- PtSe₂Br₆ (P1̄): r2SCAN+rVV10 ΔH_f -0.3 eV atom⁻¹
- Ca2Zr2Co3Si3 (P4/nmm): DFT-r2SCAN ΔH_f -0.6 eV atom⁻¹
- CrKOF₄ (I4): r2SCAN+U magnetic moment per atom 0.1 μ_B/atom
- TiLa₂CaO₆ (P2₁/c): DFT-PBE volumetric mass density 5.54 g/cm³, energy relative to the most stable decomposition products 33 meV atom⁻¹, E_coh 6.72 eV atom⁻¹